{"compound": "strontianite (SrCO3)", "space_group": "Pnma", "system": "N on O's site, site 4c at 0.1 0.25 0.59, in the growth that favours it most", "method": "r2SCAN with HSE06 band edges", "remark": "further charges may be stable", "E_form (E_F at midgap) [eV]": 2.15}
{"compound": "cubic Br3CsGe", "system": "bromine vacancy, in equilibrium with the host's decomposition products", "method": "r2SCAN+rVV10 with HSE06 band edges", "remark": "By its imaginary polar vibration the perfect crystal would distort at 0 K, and these numbers are for the undistorted form", "E_form (E_F at midgap) [eV]": 1.12}
{"compound": "C14H8Cu2N6O", "space_group": "C2/c, no. 15", "system": "carbon vacancy, 8f site at (0.05, 0.29, 0.44), in equilibrium with the host's decomposition products", "method": "r2SCAN+rVV10 with HSE06 band edges", "remark": "further charges may be stable", "E_form (E_F at midgap) [eV]": 2.04}
{"compound": "Ba2BiMgSb", "space_group": "Cmc21, no. 36", "system": "oxygen substituting for antimony, under the most favorable growth conditions for the defect", "method": "r2SCAN+rVV10 with HSE06 band edges", "E_form (E_F at midgap) [eV]": 2.48}
{"compound": "ilmenite-type O3SnZn", "system": "hydrogen interstitial, under the most favorable growth conditions for the defect", "method": "r2SCAN with HSE06 band edges", "E_form (E_F at midgap) [eV]": -0.35}
{"compound": "AgCuGaInTe4", "space_group": "I-4, no. 82", "system": "silicon substituting for gallium, under the most favorable growth conditions for the defect", "method": "r2SCAN+rVV10 with HSE06 band edges", "E_form (E_F at midgap) [eV]": 0.59}
{"compound": "As2MgO8Zn2", "space_group": "P21/c, no. 14", "system": "magnesium vacancy, under the most favorable growth conditions for the defect", "method": "r2SCAN with HSE06 band edges", "remark": "further charges may be stable", "E_form (E_F at midgap) [eV]": 3.68}
{"compound": "MgPSeS2", "space_group": "C2/m", "system": "Br on S's site, in the growth that favours it most", "method": "r2SCAN+rVV10 with HSE06 band edges", "E_form (E_F at midgap) [eV]": 1.53}
{"compound": "hexagonal Y2O2S", "space_group": "P-3m1", "system": "Cr on Y's site, in the growth that favours it most", "method": "r2SCAN with HSE06 band edges", "E_form (E_F at midgap) [eV]": 2.00}
{"compound": "MoO6TeZn", "space_group": "P21212, no. 18", "system": "tellurium on the zinc site, under the most favorable growth conditions for the defect", "method": "r2SCAN+rVV10 with HSE06 band edges", "remark": "further charges may be stable", "E_form (E_F at midgap) [eV]": 0.71}
{"compound": "double perovskite Cl6Cs2ErNa", "system": "cesium on the sodium site, under the most favorable growth conditions for the defect", "method": "r2SCAN+rVV10 with HSE06 band edges", "remark": "further charges may be stable", "E_form (E_F at midgap) [eV]": 1.54}
{"compound": "RbAgSe4", "space_group": "P212121", "system": "F on Se's site, site 4a at 0.19 0.86 0.1, in the growth that favours it most", "method": "r2SCAN+rVV10 with HSE06 band edges", "remark": "further charges may be stable", "E_form (E_F at midgap) [eV]": 1.73}
{"compound": "monoclinic double perovskite InNbO6Sr2", "system": "strontium on the indium site, under the most favorable growth conditions for the defect", "method": "r2SCAN with HSE06 band edges", "remark": "further charges may be stable", "E_form (E_F at midgap) [eV]": 0.45}
{"compound": "NaYRuH6", "space_group": "F-43m", "system": "interstitial H, in the growth that favours it most", "method": "r2SCAN with HSE06 band edges", "E_form (E_F at midgap) [eV]": 1.12}
{"compound": "AgAl2CuO4", "space_group": "P-6m2, no. 187", "system": "aluminum vacancy, under the most favorable growth conditions for the defect", "method": "r2SCAN with HSE06 band edges", "remark": "further charges may be stable", "E_form (E_F at midgap) [eV]": 3.13}
{"compound": "La3Au3Bi4", "space_group": "I-43d", "system": "Bi vacancy, in the growth that favours it most", "method": "r2SCAN+rVV10 with HSE06 band edges", "E_form (E_F at midgap) [eV]": 1.88}